Ba5BiIr4O18 in P1 by r2SCAN meta-GGA -> cell volume per atom 16 Å³ per atom
ordered CaTe₀.₂S₀.₈ in I4/mmm by r2SCAN meta-GGA -> mass per unit volume 3.02 g/cm^3, decomposition energy ΔEd (compound minus competing phases) 66 meV/atom, cohesive energy of the solid 4.74 eV/atom